monoclinic Ga₃NiZr₂ in Cm, (201̄) face by RPBE => RPBE molecular adsorption energy of N₂ -0.47 eV
orthorhombic Rh₂NiLa₂ in Cmce, (131) face by RPBE => RPBE molecular adsorption energy of N₂ -0.58 eV
orthorhombic In₃AgNa₂ in Pmm2, (100) face by RPBE => RPBE molecular adsorption energy of N₂ -0.07 eV
monoclinic NbTi₂C in C2/m, (001) face by RPBE => RPBE molecular adsorption energy of N₂ -2.56 eV
orthorhombic AlCo₆Mn₅ in Cmmm, (010) face by RPBE => RPBE molecular adsorption energy of N₂ -0.31 eV
rhombohedral Al₄Co₃ in R3̄m, (0001) face by RPBE => RPBE molecular adsorption energy of N₂ -0.39 eV